Simulation summary

When Pd substituting for Cu in ScNiCu (space group I4mm) (1 in 9) is calculated with r2SCAN, the substitution energy E_sub is -0.8 eV.